Calculated properties

1. In2Te5 in I4/m: PBEsol electron effective mass m* 0.30 m₀
2. Ga2Al2SbPAs2 in Aem2, -1.5% biaxial strain in the (010) plane: r2SCAN electron effective mass m* 0.16 m₀
3. rhombohedral ScAlIn₂O₆ in R3: PBEsol (remark: doubtful) hole conductivity effective mass (directional harmonic mean) 2.461 m₀
4. cubic Si₄Ge₃C in P-43m: LDA formation energy from the elements 0.20 eV per atom
5. cubic ZrVMnOs in F-43m: r2SCAN (remark: doubtful: it includes the strain energy of another functional's geometry) formation energy from the elements -0.18 eV per atom
6. tetragonal Cd₂MgWO₆ in I4/m, using the Sr₂MgWO₆ cell parameters: PBE average nearest-neighbor distance ⟨d_NN⟩ 2.069 angstrom, Cd-site bond length averaged over the 12 nearest neighbours 2.848 angstrom
7. trigonal NaLi₂H₃ in P-3m1: PBEsol volume 9.8 Å³/atom
8. monoclinic InGa₂Al₂N₅ in Cm, [001] axis strained uniaxially by +2.4%: PBEsol volume 11.8 Å³/atom
9. CuAu-I In₀.₅Al₀.₅As: PBEsol isotropic shear modulus μ (Hill approximation) 32.23 GPa, Young's modulus (Voigt–Reuss–Hill average) 82.76 GPa, elastic stiffness constant C11 114.4 GPa, elastic stiffness constant C12 28.81 GPa, elastic stiffness constant C13 49.33 GPa
10. monoclinic Al₃B₅N₈ in Cm, [100] axis strained uniaxially by +1%: HSE06@PBE calculated min. direct gap 4.705 eV
11. MgCrZn4 in P63mc: PBE largest on-site spin moment 3.530 μ_B
12. rhombohedral TaNbW₅Mo in R3m, (0001) biaxial strain, ε = +1.6%: r2SCAN volume 16.7 Å³/atom
13. HfPbSi2O8 in Imm2, at 5 GPa: revPBE hole conductivity effective mass (directional harmonic mean) 1.705 m₀
14. 1T-CrS₂: r2SCAN average DOS within approximately ±0.2 eV of the Fermi level 0.479 states/eV per atom, mean Fermi velocity ⟨v_F⟩ 4.118 10⁵ m/s, spin polarization around the Fermi energy 67.83 %, largest on-site spin moment 2.554 μ_B
15. AgLi3 in P63/mmc: PBEsol (remark: doubtful) average DOS within approximately ±0.2 eV of the Fermi level 0.388 states/eV per atom
16. tetragonal Pb₂AlTaO₆ in P4/mmm: PBE volume 12.6 Å³/atom
17. TiMo6 in Fmmm: SevenNet-l3i5 (machine-learned potential) volume 16.0 Å³/atom
18. wurtzite SiC, (11-20) biaxial strain, ε = -2%: PBEsol lowest zone-center optical phonon frequency (negative if imaginary) 247.6 cm⁻¹
19. orthorhombic CsLiO in Cmcm: PBE+U+D3 calculated electronic band gap 1.56 eV
20. tetragonal TiWMo₂Si₈ in I-4m2: PBE volume 13.8 Å³/atom
21. Pb2SnTiO6 in P4/mmm: HSEsol calculated min. direct gap 2.978 eV
22. trigonal ordered Cd₀.₅Hg₀.₅Te in P3m1: r2SCAN lowest zone-center optical phonon frequency (negative if imaginary) 22.06 cm⁻¹
23. rutile-type CaBr₂ in P4₂/mnm: rSCAN hole conductivity effective mass (directional harmonic mean) 1.595 m₀
24. corundum-type Ga₂O₃, (0001) biaxial strain, ε = -3%: PBEsol (remark: doubtful) energy relative to the unstrained structure 27.96 meV per atom